DFT results

[optB88-vdW//rev-vdW-DF2] the reaction Al(C2H5)2(Cp)* → Al(C2H5)(Cp)* + C2H5* on Al-terminated γ-TiAl(110) (remark: this method puts whole depositions too far uphill): reaction energy for separately adsorbed reactants and products = -0.21 eV